DFT results

L12 Fe₃Ge, biaxially strained by -0.8% in the (001) plane by PBEsol+DMFT → max. long-lived d moment (PM state) 1.770 μ_B, max. instantaneous d moment 2.316 μ_B